Calculated properties

r²SCAN+U predicts that CoSn2O5 [No. 63] has a highest phonon frequency of 754 cm-1, a mean phonon frequency of 358 cm-1, a Debye temperature of the mean phonon frequency of 688 K, a widest phonon gap of 0 cm-1, a zero point energy of 66.7 meV/atom and an isochoric specific heat at 298 K of 0.405 J/(g K).

HSE06 + SOC gives holes in PdP2O6 [Pmna] (remark: The holes are so heavy that they may hop rather than move in bands, which the calculation assumes) a Seebeck coefficient at 900 K (doping 1e+18 per cm³) of 845 μV/K, a Seebeck coefficient at 900 K (doping 1e+19 per cm³) of 647 μV/K, a Seebeck coefficient at 900 K (doping 1e+20 per cm³) of 448 μV/K and a Seebeck coefficient at 900 K (doping 1e+21 per cm³) of 247 μV/K.

r2SCAN predicts that Lu2Si2O7 (lutetium pyrosilicate) [No. 96] has a rms displacement along one axis at 298 K (Lu) of 0.061 Å, a rms displacement along one axis at 298 K (Si) of 0.059 Å and a rms displacement along one axis at 298 K (O) of 0.078 Å.

r²SCAN+rVV10 gives Ga2Te2S [No. 9] (T/K = 600) a frequency below which heat is carried (50%) of 25 cm-1 and a frequency below which heat is carried (90%) of 78 cm-1.